We ran DFT-HSE06 on B on Si's site next to P on Si's site in α-quartz SiO2 [P3221] and found that its binding energy (positive if they attract) (Fermi level at the valence band's top) is -0.07 eV, its binding energy (positive if they attract) (Fermi level at mid-gap) is 1.35 eV and its binding energy (positive if they attract) (between neutral defects) is 5.85 eV.